rev-vdW-DF2 run on the reaction HCOOH* → COOH* + H* on Ru(10-15) precovered with 1.2 chd per nm², 1.69 nm² cell, chd: 1,3-cyclohexadiene (remark: this method missed its lab check on clean surfaces' barriers; the clean surface was searched harder than the layer; the saddle is mainly another motion than the bond's breaking; the clean surface's cell may differ in width; the clean surface's value is doubtful) finished: ΔETS relative to the clean surface (gas-phase reference for both) = 0.15 eV
r2SCAN+rVV10 run on α-PdCl₂ (110), reaction Pd* + 2 Cl* + N2H4(g) → Pd vacancy + PdCl2(N2H4)(g) at a top Pd atom (originally bonded to 4 Cl), 1.55 nm² surface cell (remark: not checked against measurements) finished: energy of the overall reaction per atom removed = 3.19 eV
rev-vdW-DF2 run on SiH₃SiHSiH₃ adsorbate on Si-terminated Mo₃Si(110) bearing 5.9 I atoms nm⁻², surface cell area 1.35 nm² (remark: an adsorbate has partly split) finished: nearest-neighbor distance from adsorbate Si to surface Si = 2.33 Å, minimum bond length from adsorbed-species silicon to surface molybdenum = 2.54 Å, minimum bond length from adsorbed-species hydrogen to surface silicon = 1.81 Å, minimum bond length from adsorbed-species hydrogen to surface molybdenum = 1.82 Å, longest intra-adsorbate Si-H bond length = 1.67 Å, d_max(Si-Si) within the adsorbate = 2.82 Å
r2SCAN with half a core hole run on amorphous InGaZnO4 of low density (4.75 g/cm³), O atom (neighbours Zn at 1.91 Å (which has 4 O), In at 2.10 Å (5 O), In at 2.19 Å (6 O)), defect-free, quenched sample 6, 1 eV broadening, energy scale calibrated to ZnO's measured peak (remark: not checked against measurements; a learned potential made the glass) finished: O K-edge XANES peak height (absolute cross section, peak 1 of 2) = 1.19 Mb, O K-edge absorption cross section at the 2nd of 2 peaks = 0.75 Mb
r²SCAN run on NbC [Fm3̄m], additional atom of palladium, kick-out configuration on an C site finished: q_Bader(Pd) = -0.85 e, μ(Pd) = 0 Bohr magnetons, Ω_rel = 19.8 Å^3, nearest Pd–C separation = 2.13 Å, nearest Pd–Nb separation = 2.47 Å
HSE run on F on O's site in amorphous Ga-Zn oxide (Ga:Zn = 1:1), mean over 5 sites with 1 Ga + 1 Zn around the defect's anion (remark: a learned potential made the glass; not checked against measurements; a lower hop is often missed; one hop doesn't show how mobile it is) finished: minimum hopping barrier Eb of F in charge state +1 = 1.54 eV
optB88-vdW//rev-vdW-DF2 run on the reaction SiH4* → SiH3* + H* on Si-terminated C54-TiSi2(111) precovered with 6.6 I per nm², 1.36 nm² cell (remark: not checked against measurements; the surface itself rearranges; an adsorbed state may be short-lived) finished: reaction energy for separately adsorbed reactants and products = 0.43 eV
r²SCAN run on amorphous In-Ga-Zn oxide (In:Ga:Zn = 1:3:6), O atom (bonded to 1 In, 1 Ga and 1 Zn; 3.90 Å from the defect) at interstitial H (charge -1; as a hydroxyl; nearest metals Ga at 2.3 Å, Zn at 2.3 Å, Zn at 2.6 Å, Zn at 2.7 Å and Zn at 2.8 Å) (remark: such values missed their lab check; a learned potential made the glass; metals trap two of the electrons, and in HSE06 such forms are almost never as stable as charge +1) finished: nuclear quadrupole coupling constant C_Q of ¹⁷O = 5.90 MHz, quadrupolar asymmetry = 0.66
ωB97X-D3(BJ) run on transition state for the gas-phase ligand-exchange reaction ScBr₃ + SiH₂Cl₂ → ScHBr₂ + SiHBrCl₂, S = 0 pathway, step 1 of 2 finished: Si–Br distance (bond formed in the reaction) = 2.49 Å, Mayer bond order (MBO) of the Si–Br bond created during the reaction = 0.68
PBEsol ΔSCF on r2SCAN geometries run on C [Fd3̄m], B-S pair (B_C–S_C), charge +1, atom: B with 3 C at 1.56 Å and 1 S at 1.72 Å, part of the defect (remark: such values missed their lab check, which had only other elements; one k-point can split like atoms by about 0.3 eV) finished: B 1s core-level binding energy shift relative to substitutional B on the C site in charge state -1 = 3.10 eV
HSE06 on r2SCAN geometries run on ZnS in the cubic F-43m structure with 6.25% of the Zn atoms replaced by In (1.6×10²¹ cm⁻³), periodic dopants in the neutral charge state, lattice vectors of the r2SCAN-relaxed undoped host, spin-orbit effects omitted (remark: not checked against measurements; one dopant per cell can't show mixed charge states) finished: free carriers per dopant in the host bands = 0.00
RPBE run on silicon dangling bond with three oxygen back bonds near the interface between SiO₂ and the polar surfaces of 4H-SiC, 4.6 Å into the amorphous SiO2 from interface 1, the Si face, (0001), of 4H-SiC against SiO2, total charge 0, reaction: Si• + H2S → Si-SH + H (remark: one path at one site in one model; not checked against measurements) finished: initial-state energy, EIS, with the lone neutral dangling bond and H₂S in the gas phase as the energy zero = 0.74 eV, FS energy referenced to the separated reactants, neutral dangling bond and gas-phase H₂S = 1.19 eV